TiTaNb3 [C2/m] | r²SCAN | Bader partial charge averaged over Ti sites 0.96 e | Bader partial charge averaged over Ta sites -0.36 e | Bader partial charge averaged over Nb sites -0.20 e
C17H13N3O2S [P-1] | r2SCAN+rVV10 | Bader partial charge averaged over C sites 0.27 e | Bader partial charge averaged over H sites 0.13 e | Bader partial charge averaged over O sites -1.24 e | Bader partial charge averaged over N sites -1.29 e | Bader partial charge averaged over S sites 0.11 e
TiV5C4 [C2/m] | r²SCAN | Bader partial charge averaged over Ti sites 1.72 e | Bader partial charge averaged over V sites 1.12 e | Bader partial charge averaged over C sites -1.83 e
Na2CoCl6 [P2_1/c] | r2SCAN+U | Bader partial charge averaged over Na sites 0.90 e | Bader partial charge averaged over Co sites 1.30 e | Bader partial charge averaged over Cl sites -0.52 e
CH6ClN2NaO2 [Pmn2_1] | r2SCAN+rVV10 | Bader partial charge averaged over Na sites 0.89 e | Bader partial charge averaged over C sites 2.04 e | Bader partial charge averaged over O sites -1.30 e | Bader partial charge averaged over N sites -1.32 e | Bader partial charge averaged over H sites 0.51 e | Bader partial charge averaged over Cl sites -0.79 e
LaY2Au [Pnma] | r²SCAN | Bader partial charge averaged over La sites 0.84 e | Bader partial charge averaged over Y sites 0.88 e | Bader partial charge averaged over Au sites -2.60 e
ScIrSb [F-43m] | r²SCAN | Bader partial charge averaged over Sc sites 1.63 e | Bader partial charge averaged over Ir sites -1.64 e | Bader partial charge averaged over Sb sites 0.01 e
langasite-type Pb3Mn3(TeO6)(PO4)2 | r2SCAN+U | Bader partial charge averaged over Pb sites 1.48 e | Bader partial charge averaged over Mn sites 1.54 e | Bader partial charge averaged over P sites 3.85 e | Bader partial charge averaged over Te sites 3.43 e | Bader partial charge averaged over O sites -1.44 e
SrPu2Se4 [Cmcm] | r2SCAN+rVV10 | Bader partial charge averaged over Sr sites 1.53 e | Bader partial charge averaged over Pu sites 1.73 e | Bader partial charge averaged over Se sites -1.25 e
Ba6Y2Fe4O15 [P2/c] | r2SCAN+U | Bader partial charge averaged over Ba sites 1.57 e | Bader partial charge averaged over Y sites 2.20 e | Bader partial charge averaged over Fe sites 1.73 e | Bader partial charge averaged over O sites -1.38 e
LaFeSi [Pnma] | r²SCAN | Bader partial charge averaged over La sites 1.20 e | Bader partial charge averaged over Fe sites -0.14 e | Bader partial charge averaged over Si sites -1.06 e
C4H6N2O7SSr [P-1] | r2SCAN+rVV10 | Bader partial charge averaged over Sr sites 1.71 e | Bader partial charge averaged over C sites 1.18 e | Bader partial charge averaged over O sites -1.28 e | Bader partial charge averaged over N sites -1.35 e | Bader partial charge averaged over H sites 0.63 e | Bader partial charge averaged over S sites 1.44 e
HgSiPH [P3m1] | r2SCAN+rVV10 | Bader partial charge averaged over Hg sites 0.01 e | Bader partial charge averaged over Si sites 2.29 e | Bader partial charge averaged over P sites -1.64 e | Bader partial charge averaged over H sites -0.66 e
MnSiO3 [Pbcn] | r2SCAN+U | Bader partial charge averaged over Mn sites 1.57 e | Bader partial charge averaged over Si sites 3.33 e | Bader partial charge averaged over O sites -1.63 e
C16H32Co3N6O16S2 [P-1] | r2SCAN+rVV10 | Bader partial charge averaged over N sites -1.12 e | Bader partial charge averaged over H sites 0.16 e | Bader partial charge averaged over Co sites 1.41 e | Bader partial charge averaged over C sites 0.66 e | Bader partial charge averaged over O sites -1.33 e | Bader partial charge averaged over S sites 4.06 e
SrSnB2S6 [R-3] | r²SCAN | Bader partial charge averaged over Sr sites 1.60 e | Bader partial charge averaged over Sn sites 1.71 e | Bader partial charge averaged over B sites 1.80 e | Bader partial charge averaged over S sites -1.15 e
Sr3AsN [C2/m] | r2SCAN+rVV10 | Bader partial charge averaged over Sr sites 1.34 e | Bader partial charge averaged over As sites -2.09 e | Bader partial charge averaged over N sites -1.91 e
Ca3LaPt8 [R3m] | r²SCAN | Bader partial charge averaged over Ca sites 1.41 e | Bader partial charge averaged over La sites 1.58 e | Bader partial charge averaged over Pt sites -0.73 e
CsNbCl6 (cesium hexachloroniobate(V)) [C2/c] | r2SCAN+rVV10 | Bader partial charge averaged over Cs sites 0.89 e | Bader partial charge averaged over Nb sites 2.47 e | Bader partial charge averaged over Cl sites -0.56 e
Cu6Zn3Ga2 [C2/m] | r²SCAN | Bader partial charge averaged over Cu sites -0.13 e | Bader partial charge averaged over Zn sites 0.16 e | Bader partial charge averaged over Ga sites 0.14 e
LaCu2Al4 [Pnma] | r²SCAN | Bader partial charge averaged over La sites 1.37 e | Bader partial charge averaged over Cu sites -2.29 e | Bader partial charge averaged over Al sites 0.80 e
Nb13Pt3 [Amm2] | r²SCAN | Bader partial charge averaged over Nb sites 0.36 e | Bader partial charge averaged over Pt sites -1.54 e
LaCoNiGe2 [I-4m2] | r²SCAN | Bader partial charge averaged over La sites 1.53 e | Bader partial charge averaged over Co sites -0.15 e | Bader partial charge averaged over Ni sites -0.33 e | Bader partial charge averaged over Ge sites -0.53 e
Ca5Mo2N7 [P-1] | r²SCAN | Bader partial charge averaged over Ca sites 1.50 e | Bader partial charge averaged over Mo sites 1.93 e | Bader partial charge averaged over N sites -1.62 e